First-principles data

C12H16CdN2S8 in C2/m, +1.6% biaxial strain in the (010) plane, other dimensions held; r2SCAN+rVV10; electron band mass 1.94 m_e
ZnS in P3m1, +2% biaxial strain in the (10-10) plane; PBEsol; electron band mass 0.16 m_e [lab value: unstrained ZnS (phase not stated): electron mass = 0.27 m_e (300 K, zincblende and wurtzite not distinguished)]